Relaxed structures from a DFT study of Ga on As's site near the interface of Al2O3 on cation-terminated In0.5Ga0.5As(001)

They can include metastable forms and reference structures, such as a clean host or a free molecule. Learned potentials proposed many of the starting structures, and made any amorphous part.

A periodic cell (Al58As47Ga29H2In28O98, charge +1, net moment 1 μB), relaxed in r2SCAN:
262
Lattice="11.849 0 0 0 11.7451 0 0.4268 0.5867 31.418" pbc="T T T"
In 0.656 0.305 0.027
In 6.465 5.883 0.116
O 8.384 10.98 0.079
In 11.325 6.672 0.351
Ga 9.184 0.945 0.479
Ga 3.003 3.419 0.554
Ga 8.036 3.13 0.825
Ga 9.105 9.41 0.942
Ga 3.045 9.347 1.016
As 10.075 4.722 1.661
As 4.475 4.99 1.711
As 4.67 10.955 1.705
As 1.56 7.584 1.821
As 7.585 7.665 1.81
As 1.762 1.764 1.903
As 10.642 10.915 2.066
In 6.23 3.357 2.876
In 11.87 3.342 3.061
In 5.915 9.208 3.168
Ga 3.229 0.349 3.321
Ga 3.04 6.236 3.286
Ga 8.972 6.209 3.312
In 0.238 9.14 3.468
Ga 9.331 0.076 3.837
As 4.627 1.94 4.585
As 1.68 4.696 4.649
As 7.59 4.735 4.722
As 4.393 7.74 4.727
As 10.395 1.975 4.816
As 10.346 7.689 4.762
As 7.574 10.512 4.807
As 1.813 10.692 4.819
Ga 3.154 3.286 6.083
In 0.16 0.397 6.241
In 6.04 0.414 6.182
In 0.143 6.195 6.175
In 6.01 6.231 6.153
Ga 8.946 3.354 6.262
Ga 8.995 9.102 6.278
Ga 3.094 9.175 6.261
As 1.792 1.864 7.642
As 4.428 4.755 7.625
As 7.644 1.818 7.694
As 10.379 4.769 7.68
As 1.712 7.683 7.666
As 7.605 7.656 7.692
As 10.373 10.633 7.651
As 4.474 10.655 7.673
Ga 3.089 0.35 9.124
Ga 9.016 0.335 9.135
In 0.134 3.275 9.123
In 6.019 3.297 9.121
Ga 3.073 6.2 9.102
Ga 9.004 6.214 9.137
In 11.943 9.14 9.127
In 6.029 9.158 9.151
As 4.441 1.815 10.593
As 10.391 1.786 10.595
As 1.704 4.771 10.586
As 7.64 4.752 10.59
As 4.443 7.633 10.585
As 10.368 7.655 10.608
As 1.692 10.622 10.567
As 7.654 10.605 10.596
In 6.076 0.362 12.042
Ga 3.056 3.289 12.017
Ga 9.016 3.28 12.026
Ga 3.024 9.092 11.979
In 11.959 0.304 12.096
In 6.061 6.204 12.097
In 11.962 6.196 12.105
Ga 8.983 9.099 12.052
As 4.422 10.551 13.357
As 1.679 1.872 13.496
As 7.657 1.86 13.506
As 4.435 4.706 13.507
As 10.335 10.534 13.517
As 10.381 4.689 13.56
As 7.674 7.638 13.595
As 1.69 7.695 13.566
Ga 3.095 0.311 14.738
Ga 9.005 0.333 14.9
Ga 3.068 6.163 14.945
In 5.992 9.174 14.903
In 5.985 3.232 15.017
In 11.944 3.254 15.114
Ga 9.033 6.105 15.071
In 11.813 9.021 15.074
As 1.635 10.723 16.188
As 4.511 1.501 16.33
As 7.476 10.791 16.309
As 4.512 7.593 16.392
As 10.38 1.617 16.503
As 7.669 4.566 16.533
As 1.785 4.74 16.495
As 10.391 7.464 16.692
Ga 2.906 9.078 17.406
Ga 8.754 9.123 17.494
Ga 3.074 2.929 17.62
In 6.424 6.45 17.79
In 0.443 0.491 17.978
Ga 8.891 2.848 18.009
O 1.534 8.021 18.146
In 6.097 0.408 18.26
In 0.502 6.2 18.303
O 7.382 8.167 18.392
O 1.627 2.127 18.578
O 7.864 1.514 18.924
O 4.351 3.343 18.939
H 9.65 3.716 19.049
O 2.806 10.055 19.086
O 8.741 10.169 19.127
O 3.367 6.022 19.506
O 4.36 0.71 19.596
Al 1.361 9.005 19.578
O 5.725 10.244 19.681
O 0.719 4.609 19.764
Al 4.59 4.853 19.779
O 6.088 5.831 19.795
Al 7.217 9.298 19.758
O 11.497 9.319 19.821
O 11.686 11.738 19.915
Al 1.161 2.948 20.064
Al 10.2 10.621 20.102
Al 4.051 10.797 20.133
Al 4.392 2.264 20.547
O 11.813 6.951 20.464
Al 8.053 1.478 20.732
O 6.304 2.218 20.905
O 11.498 2.477 20.87
O 2.291 8.337 20.934
Al 3.104 6.819 20.987
O 9.613 0.482 21.1
O 2.62 2.924 21.066
Al 0.472 5.503 21.241
O 7.209 8.212 21.204
Al 11.02 8.324 21.322
O 4.767 4.038 21.372
Al 6.225 6.707 21.36
O 9.613 9.545 21.42
O 8.596 3.093 21.511
Al 11.467 0.781 21.565
O 3.203 10.642 21.8
Al 6.755 3.705 21.9
O 7.384 11.947 21.919
Al 10.319 3.271 21.969
O 2.141 5.659 21.997
O 4.567 6.892 21.976
O 4.327 1.242 22.158
O 10.97 4.906 22.232
O 1.258 0.933 22.383
Al 3.103 4.064 22.409
O 6.955 5.442 22.38
O 9.907 7.375 22.461
Al 8.515 8.548 22.49
O 0.355 9.029 22.497
Al 2.176 9.256 22.461
Al 6.015 1.133 22.559
Al 9.02 11.478 22.793
Al 2.9 12.144 22.781
O 10.906 11.438 23.015
O 11.001 2.411 23.356
O 6.549 2.733 23.366
Al 10.25 6 23.482
O 1.629 3.73 23.558
O 2.929 8.093 23.599
O 4.17 4.694 23.732
O 8.562 9.958 23.675
Al 0.995 2.078 23.757
Al 3.849 6.534 23.764
O 7.671 7.655 23.841
Al 11.8 10.173 23.803
O 8.882 1.14 23.962
Al 7.245 5.978 24.088
O 1.766 10.272 24.088
O 6.176 0.501 24.329
O 8.954 5.144 24.31
O 2.839 1.231 24.359
O 11.711 6.339 24.452
Al 7.385 1.784 24.567
Al 1.169 5.105 24.63
O 5.351 6.797 24.661
Al 10.319 1.695 24.97
Al 2.377 8.9 25.073
Al 8.205 8.892 25.095
O 12.122 1.477 25.24
Al 5.07 4.51 25.242
O 2.588 6.001 25.155
O 10.952 9.469 25.183
O 6.807 4.756 25.316
O 6.365 9.503 25.322
O 9.437 7.504 25.664
Al 11.352 7.696 25.738
Al 6.145 11.188 25.715
Al 3.773 1.34 25.84
Al 8.543 4.138 25.815
Al 5.412 8.128 25.827
O 10.247 3.349 25.982
O 7.878 2.481 26.063
O 4.633 2.93 26.057
O 1.089 4.281 26.212
O 1.204 8.291 26.224
O 3.724 8.657 26.188
O 9.759 12.228 26.307
O 4.641 11.668 26.502
Al 10.252 10.468 26.617
O 8.561 9.678 26.692
Al 0.829 0.938 26.766
O 4.476 5.326 26.81
Al 2.592 5.196 26.858
O 12.15 11.059 26.874
O 2.498 1.328 27.119
Al 11.586 3.601 27.137
O 11.102 6.454 27.113
O 6.537 7.478 27.082
O 6.999 11.906 27.126
Al 9.34 6.604 27.174
Al 8.379 1.276 27.416
O 8.622 5.003 27.431
Al 2.627 8.032 27.569
Al 4.708 3.657 27.784
O 11.71 1.967 27.863
O 1.89 6.444 27.929
Al 5.529 6.365 28.119
Al 7.615 8.853 28.065
O 10.801 9.413 28.129
O 2.963 3.953 28.187
Al 5.553 11.503 28.272
O 4.142 7.509 28.438
O 5.951 9.697 28.405
Al 0.486 10.19 28.365
Al 12.107 6.179 28.507
O 8.834 7.509 28.542
O 4.85 2.098 28.645
O 6.02 4.678 28.583
Al 3.217 1.408 28.746
O 7.864 2.585 28.716
O 12.07 4.409 28.726
O 2.014 9.355 28.676
O 9.348 12.223 28.829
Al 7.756 4.311 28.882
O 3.843 11.535 29.067
Al 11 1.007 29.184
Al 1.763 3.795 29.509
Al 5.127 8.543 29.477
Al 9.99 8.539 29.481
O 8.428 9.63 29.521
O 12.207 11.498 29.514
O 6.237 7.209 29.716
O 11.411 7.193 29.71
O 6.569 11.896 29.735
O 2.055 2.068 29.86
Al 2.931 10.301 29.874
Al 8.214 11.305 29.868
In 6.275 2.119 30.36
O 7.976 4.792 30.627
O 4.118 9.259 30.676
O 11.066 1.773 30.756
O 2.15 4.732 30.896
H 4.681 3.118 31.198
O 10.485 8.936 31.178
O 2.209 10.863 31.351

A periodic cell (Al58As47Ga29H2In28O98, charge +1, net moment 1 μB), relaxed in r2SCAN:
262
Lattice="11.849 0 0 0 11.7451 0 0.4268 0.5867 31.418" pbc="T T T"
In 0.554 0.23 0.095
In 6.497 5.907 0.101
O 8.37 10.967 0.104
H 5.522 2.306 0.223
In 11.357 6.696 0.345
Ga 9.09 0.95 0.621
Ga 8.153 3.281 0.817
Ga 2.665 3.643 0.816
Ga 9.146 9.402 0.947
Ga 3.045 9.342 1.034
As 10.152 4.753 1.683
As 4.503 4.94 1.687
As 4.674 10.941 1.703
As 1.603 7.552 1.826
As 7.597 7.666 1.822
As 1.717 1.732 1.934
As 10.787 10.769 2.062
In 6.301 3.311 2.873
In 11.866 3.346 3.173
In 5.945 9.239 3.197
Ga 3.278 0.347 3.34
Ga 3.087 6.22 3.29
Ga 8.989 6.21 3.321
Ga 9.191 0.329 3.374
In 0.29 9.079 3.508
As 4.664 1.944 4.591
As 1.726 4.704 4.675
As 7.607 4.733 4.723
As 4.43 7.731 4.72
As 7.69 10.59 4.667
As 10.382 1.913 4.786
As 10.373 7.663 4.78
As 1.851 10.676 4.82
In 6.113 0.376 6.12
Ga 3.185 3.275 6.102
In 0.163 0.379 6.201
Ga 8.98 3.333 6.229
In 0.164 6.182 6.201
In 6.042 6.234 6.163
Ga 9.016 9.157 6.203
Ga 3.133 9.169 6.263
As 1.804 1.841 7.622
As 4.457 4.754 7.629
As 10.39 10.634 7.635
As 7.665 1.808 7.671
As 10.397 4.741 7.678
As 1.738 7.684 7.668
As 7.646 7.688 7.654
As 4.529 10.653 7.65
Ga 3.121 0.341 9.096
Ga 9.035 0.334 9.119
In 0.16 3.254 9.116
In 6.047 3.282 9.109
Ga 3.096 6.196 9.103
Ga 9.023 6.219 9.107
In 11.957 9.141 9.114
In 6.061 9.15 9.14
As 1.717 10.619 10.549
As 4.459 1.807 10.582
As 10.408 1.778 10.591
As 1.722 4.762 10.579
As 7.661 4.753 10.571
As 4.467 7.633 10.579
As 10.385 7.65 10.595
As 7.676 10.602 10.59
In 6.092 0.355 12.032
Ga 3.074 3.28 12.008
Ga 9.032 3.279 12.015
Ga 3.041 9.089 11.968
Ga 9 9.094 12.043
In 11.979 0.294 12.084
In 6.08 6.195 12.085
In 11.976 6.189 12.093
As 4.436 10.547 13.353
As 1.694 1.864 13.49
As 7.67 1.857 13.498
As 4.451 4.7 13.502
As 10.352 10.528 13.511
As 10.393 4.685 13.554
As 7.688 7.632 13.589
As 1.703 7.689 13.557
Ga 3.106 0.303 14.735
Ga 9.015 0.325 14.891
Ga 3.079 6.157 14.936
In 6.002 9.165 14.898
In 5.997 3.224 15.011
In 11.953 3.245 15.104
Ga 9.044 6.099 15.065
In 11.825 9.012 15.067
As 1.643 10.717 16.188
As 4.516 1.5 16.33
As 7.483 10.785 16.306
As 4.517 7.588 16.39
As 10.384 1.611 16.5
As 7.679 4.559 16.532
As 1.791 4.734 16.488
As 10.398 7.46 16.689
Ga 2.908 9.069 17.408
Ga 8.758 9.116 17.493
Ga 3.072 2.925 17.618
In 6.428 6.44 17.786
In 0.444 0.484 17.975
Ga 8.894 2.841 18.008
O 1.536 8.013 18.15
In 6.096 0.404 18.255
In 0.503 6.192 18.295
O 7.386 8.158 18.392
O 1.625 2.123 18.579
O 7.86 1.512 18.929
O 4.345 3.337 18.944
H 9.654 3.7 19.056
O 2.804 10.048 19.091
O 8.74 10.163 19.13
O 3.356 6.013 19.511
O 4.36 0.705 19.606
Al 1.358 8.999 19.579
O 5.723 10.237 19.681
O 0.709 4.605 19.766
Al 4.584 4.848 19.78
O 6.08 5.827 19.795
Al 7.215 9.291 19.753
O 11.496 9.316 19.827
O 11.684 11.737 19.919
Al 1.154 2.945 20.063
Al 10.198 10.618 20.103
Al 4.049 10.791 20.135
Al 4.381 2.26 20.549
O 11.809 6.949 20.473
Al 8.049 1.476 20.734
O 6.296 2.216 20.912
O 11.497 2.474 20.881
O 2.287 8.332 20.938
Al 3.094 6.811 20.991
O 9.611 0.48 21.106
O 2.61 2.919 21.068
Al 0.461 5.499 21.244
O 7.203 8.209 21.204
Al 11.017 8.323 21.327
O 4.758 4.036 21.377
Al 6.216 6.705 21.358
O 9.611 9.548 21.428
O 8.59 3.09 21.52
Al 11.468 0.777 21.567
O 3.203 10.639 21.806
Al 6.747 3.704 21.903
O 7.379 11.948 21.924
Al 10.315 3.264 21.978
O 2.132 5.653 22.005
O 4.558 6.884 21.98
O 4.314 1.247 22.171
O 10.961 4.901 22.24
O 1.253 0.926 22.4
Al 3.095 4.055 22.411
O 6.944 5.441 22.383
O 9.898 7.375 22.464
Al 8.506 8.546 22.49
O 0.353 9.027 22.504
Al 2.174 9.252 22.462
Al 6.006 1.135 22.555
Al 9.016 11.474 22.792
Al 2.895 12.136 22.795
O 10.901 11.44 23.025
O 10.999 2.407 23.369
O 6.541 2.733 23.372
Al 10.236 5.999 23.483
O 1.624 3.72 23.566
O 2.926 8.091 23.603
O 4.159 4.683 23.741
O 8.554 9.956 23.676
Al 0.991 2.069 23.776
Al 3.838 6.526 23.765
O 7.658 7.654 23.843
Al 11.799 10.174 23.805
O 8.876 1.135 23.967
Al 7.218 5.979 24.092
O 1.766 10.275 24.09
O 6.163 0.501 24.326
O 8.938 5.145 24.313
O 2.827 1.222 24.381
O 11.702 6.336 24.449
Al 7.377 1.778 24.565
Al 1.157 5.099 24.628
O 5.342 6.794 24.659
Al 10.315 1.688 24.971
Al 2.374 8.902 25.074
Al 8.197 8.892 25.093
O 2.572 5.998 25.156
O 10.953 9.472 25.187
O 12.116 1.487 25.27
Al 5.052 4.487 25.251
O 6.788 4.745 25.317
O 6.354 9.504 25.321
O 9.436 7.507 25.65
Al 11.352 7.696 25.731
Al 6.127 11.188 25.703
Al 8.528 4.129 25.804
Al 5.402 8.127 25.82
Al 3.743 1.332 25.871
O 10.228 3.338 25.984
O 7.863 2.469 26.069
O 4.606 2.921 26.094
O 1.069 4.282 26.217
O 1.201 8.293 26.222
O 3.718 8.662 26.193
O 9.751 12.216 26.309
O 4.627 11.66 26.514
Al 10.254 10.457 26.623
O 8.555 9.67 26.694
Al 0.8 0.944 26.807
O 4.451 5.323 26.813
Al 2.563 5.208 26.862
O 12.14 11.06 26.897
Al 11.565 3.598 27.14
O 11.096 6.451 27.103
O 6.528 7.47 27.071
O 6.982 11.897 27.12
O 2.477 1.327 27.164
Al 9.337 6.602 27.154
Al 8.378 1.248 27.398
O 8.615 5.002 27.41
Al 2.609 8.044 27.573
Al 4.66 3.685 27.803
O 11.673 1.973 27.9
O 1.871 6.457 27.933
Al 5.515 6.368 28.112
Al 7.611 8.835 28.061
O 10.794 9.407 28.135
O 2.922 3.982 28.214
Al 5.545 11.444 28.258
O 4.126 7.506 28.439
O 5.944 9.671 28.401
Al 0.465 10.205 28.399
Al 12.09 6.176 28.505
O 8.827 7.494 28.528
O 6.005 4.681 28.581
O 4.788 2.164 28.726
O 7.831 2.603 28.72
O 12.04 4.408 28.728
O 2.005 9.373 28.685
Al 3.182 1.406 28.802
O 9.317 12.234 28.837
Al 7.752 4.352 28.862
O 3.856 11.54 29.077
Al 10.954 1.038 29.248
Al 1.718 3.788 29.53
Al 5.118 8.526 29.482
Al 9.986 8.515 29.477
O 8.421 9.609 29.519
O 12.159 11.516 29.541
O 6.236 7.203 29.7
O 11.398 7.182 29.708
O 6.581 11.874 29.711
O 2.023 2.075 29.916
Al 2.945 10.298 29.885
Al 8.229 11.278 29.888
In 6.342 2.09 30.199
O 8.007 4.846 30.576
O 4.126 9.254 30.68
O 10.973 1.761 30.842
O 2.048 4.796 30.896
O 10.486 8.924 31.159
O 2.223 10.865 31.351

A periodic cell (Al58As47Ga29H2In28O98), relaxed in r2SCAN:
262
Lattice="11.849 0 0 0 11.7451 0 0.4268 0.5867 31.418" pbc="T T T"
In 0.633 0.321 0.065
In 6.509 5.858 0.118
O 8.385 10.945 0.073
In 11.366 6.68 0.372
Ga 9.134 0.947 0.488
Ga 2.959 3.458 0.519
Ga 7.448 2.727 0.625
Ga 9.121 9.4 0.935
Ga 3.077 9.4 1.024
As 10.1 4.77 1.621
As 4.464 5.009 1.7
As 4.689 11.021 1.707
As 1.608 7.638 1.82
As 7.599 7.672 1.813
As 1.738 1.82 1.921
As 10.668 10.902 2.057
In 6.18 3.351 2.9
In 11.881 3.46 3.037
In 5.945 9.251 3.148
Ga 3.211 0.402 3.313
Ga 9.041 6.223 3.277
Ga 3.077 6.287 3.277
In 0.253 9.153 3.469
Ga 9.36 0.145 3.788
As 4.605 1.963 4.621
As 1.719 4.742 4.658
As 7.617 4.748 4.682
As 4.431 7.784 4.727
As 10.435 2.026 4.797
As 10.357 7.72 4.777
As 7.61 10.563 4.782
As 1.827 10.713 4.818
Ga 3.157 3.326 6.102
In 6.046 6.247 6.12
In 0.174 0.433 6.217
In 6.056 0.433 6.17
Ga 8.956 3.37 6.235
In 0.16 6.223 6.168
Ga 9.014 9.146 6.267
Ga 3.116 9.204 6.256
As 4.455 4.794 7.626
As 10.391 10.673 7.65
As 7.656 1.843 7.69
As 1.796 1.89 7.651
As 10.386 4.79 7.67
As 1.729 7.71 7.668
As 7.621 7.683 7.679
As 4.491 10.681 7.679
Ga 3.1 0.377 9.12
Ga 9.027 0.363 9.13
In 0.135 3.299 9.117
In 6.034 3.323 9.113
Ga 3.09 6.227 9.098
Ga 9.018 6.239 9.123
In 6.043 9.174 9.142
In 11.955 9.168 9.115
As 4.454 1.841 10.594
As 10.398 1.811 10.602
As 1.715 4.792 10.582
As 7.655 4.776 10.588
As 4.455 7.657 10.59
As 10.381 7.68 10.605
As 1.704 10.644 10.569
As 7.666 10.624 10.594
In 6.086 0.38 12.036
Ga 3.064 3.309 12.014
Ga 9.024 3.303 12.028
Ga 3.033 9.113 11.979
Ga 8.993 9.119 12.049
In 11.966 0.323 12.092
In 6.071 6.221 12.093
In 11.972 6.216 12.097
As 4.432 10.57 13.36
As 1.689 1.888 13.498
As 7.665 1.876 13.509
As 4.443 4.725 13.51
As 10.343 10.552 13.521
As 10.391 4.71 13.563
As 1.698 7.711 13.569
As 7.684 7.655 13.597
Ga 3.101 0.325 14.741
Ga 9.01 0.348 14.903
Ga 3.073 6.178 14.947
In 5.998 9.187 14.903
In 5.991 3.245 15.015
In 11.951 3.269 15.112
Ga 9.041 6.122 15.074
In 11.819 9.034 15.075
As 1.642 10.735 16.194
As 4.519 1.515 16.332
As 7.483 10.8 16.315
As 4.517 7.607 16.397
As 10.388 1.632 16.506
As 7.675 4.577 16.536
As 1.791 4.752 16.5
As 10.399 7.476 16.698
Ga 2.907 9.085 17.413
Ga 8.759 9.129 17.501
Ga 3.075 2.937 17.621
In 6.425 6.456 17.796
In 0.443 0.497 17.985
Ga 8.896 2.859 18.012
O 1.537 8.027 18.155
In 6.101 0.415 18.262
In 0.507 6.204 18.315
O 7.388 8.172 18.398
O 1.632 2.132 18.579
O 7.875 1.517 18.921
O 4.352 3.344 18.942
H 9.651 3.729 19.054
O 2.809 10.055 19.096
O 8.748 10.17 19.135
O 3.367 6.02 19.515
O 4.361 0.708 19.594
Al 1.367 9.008 19.589
O 5.729 10.242 19.689
O 0.722 4.608 19.772
Al 4.591 4.851 19.787
O 6.087 5.832 19.799
Al 7.223 9.299 19.767
O 11.503 9.315 19.836
O 11.696 11.736 19.922
Al 1.164 2.947 20.069
Al 10.208 10.62 20.112
Al 4.056 10.796 20.141
Al 4.393 2.261 20.549
O 11.811 6.944 20.472
Al 8.06 1.47 20.73
O 6.306 2.209 20.896
O 11.499 2.474 20.866
O 2.293 8.331 20.943
Al 3.104 6.813 20.999
O 9.621 0.475 21.099
O 2.622 2.92 21.07
O 7.209 8.206 21.207
Al 0.469 5.496 21.253
Al 11.022 8.318 21.334
O 4.77 4.03 21.376
Al 6.225 6.701 21.37
O 9.611 9.541 21.427
O 8.599 3.084 21.51
Al 11.471 0.783 21.58
O 3.209 10.632 21.808
Al 6.753 3.693 21.902
O 7.387 11.927 21.897
Al 10.322 3.261 21.973
O 2.14 5.651 22.003
O 4.567 6.882 21.985
O 4.329 1.229 22.153
O 10.966 4.897 22.242
O 1.265 0.925 22.385
Al 3.101 4.056 22.42
O 6.953 5.429 22.381
Al 6.019 1.111 22.547
O 9.908 7.366 22.465
Al 8.513 8.534 22.497
O 0.359 9.014 22.51
Al 2.179 9.246 22.474
Al 9.027 11.453 22.785
Al 2.905 12.135 22.786
O 10.913 11.415 23.008
O 11.011 2.378 23.342
O 6.55 2.707 23.355
Al 10.243 5.993 23.496
O 1.624 3.72 23.561
O 2.93 8.082 23.609
O 4.17 4.679 23.741
O 8.559 9.941 23.678
Al 1.008 2.061 23.771
Al 3.845 6.52 23.783
O 7.668 7.638 23.84
Al 11.803 10.16 23.817
O 8.89 1.118 23.938
Al 7.235 5.961 24.096
O 1.772 10.263 24.096
O 6.183 0.469 24.303
O 8.945 5.129 24.307
O 2.836 1.234 24.36
Al 7.391 1.753 24.548
O 11.71 6.326 24.458
Al 1.164 5.09 24.644
O 5.349 6.786 24.669
Al 10.316 1.677 24.968
Al 2.379 8.889 25.087
Al 8.201 8.874 25.102
O 12.121 1.457 25.244
O 2.584 5.986 25.162
O 10.95 9.457 25.19
Al 5.06 4.491 25.263
O 6.797 4.735 25.313
O 6.361 9.481 25.318
O 9.438 7.484 25.659
Al 6.137 11.17 25.7
Al 8.537 4.116 25.816
Al 11.352 7.686 25.751
Al 5.411 8.111 25.845
Al 3.757 1.33 25.855
O 7.887 2.456 26.027
O 10.252 3.337 25.961
O 4.62 2.915 26.076
O 1.088 4.259 26.219
O 1.203 8.28 26.229
O 3.723 8.641 26.202
O 9.756 12.207 26.29
O 4.628 11.648 26.478
Al 10.246 10.454 26.633
O 8.558 9.654 26.698
Al 0.812 0.926 26.785
O 4.464 5.311 26.82
Al 2.587 5.178 26.876
O 12.147 11.043 26.885
O 2.484 1.32 27.13
Al 11.572 3.587 27.141
O 11.104 6.442 27.116
O 6.542 7.449 27.083
O 6.99 11.893 27.099
Al 9.339 6.581 27.174
Al 8.379 1.26 27.409
O 8.618 4.986 27.422
Al 2.625 8.019 27.589
Al 4.702 3.64 27.813
O 11.682 1.952 27.868
O 1.883 6.432 27.934
Al 5.536 6.347 28.138
Al 7.614 8.821 28.075
O 10.798 9.394 28.13
O 2.954 3.944 28.213
Al 5.549 11.474 28.256
O 5.94 9.665 28.378
Al 0.475 10.181 28.386
Al 12.1 6.167 28.522
O 4.141 7.49 28.453
O 8.842 7.484 28.543
O 7.924 2.558 28.649
O 6.024 4.656 28.572
O 4.843 2.078 28.667
O 12.05 4.396 28.719
O 2.007 9.344 28.691
Al 3.201 1.403 28.766
O 9.35 12.162 28.809
Al 7.755 4.261 28.881
O 3.834 11.523 29.047
Al 10.978 0.994 29.204
Al 1.733 3.792 29.529
Al 5.129 8.532 29.486
Al 9.998 8.515 29.491
O 8.42 9.59 29.528
O 12.195 11.493 29.525
O 6.244 7.2 29.72
O 11.421 7.192 29.718
O 6.564 11.84 29.706
O 2.019 2.061 29.863
Al 2.93 10.302 29.881
Al 8.212 11.27 29.865
In 6.241 2.029 30.42
O 7.947 4.758 30.624
O 4.129 9.273 30.679
O 11.026 1.767 30.773
O 2.042 4.766 30.91
H 4.441 3.193 31.055
O 10.514 8.946 31.17
O 2.232 10.902 31.354
